Calculated properties

formula & symmetry & case & functional & theoretical direct gap E$_g$,dir [eV] \\
\hline
In2ZrF6 & P-31m & at 3 GPa & HSEsol & 2.505 \\